Computed values

(02-21)-oriented rhombohedral Al6 Ca6 Ga6 Hf6 La6 O48 Sb1 Sc1 surface in R-3, #148 / r²SCAN (remark: may be polar) / γ_surf 1.43 J m⁻²
orthorhombic Ag1 As1 H2 In1 P1 Sr2 in Pmna, #53 / HSE06 / calculated direct band gap 1.76 eV
rhombohedral Ge13 S3 Te10 in R3, #146, temperature: 300 / r2SCAN+rVV10 / κph ∥ c (300 K, BTE, r2SCAN) 0.86 W m⁻¹ K⁻¹
rhombohedral As3 Be1 Ga4 Na2 Ni1 in R3m, #160 / r²SCAN / mean atomic volume 19.0 Å³/atom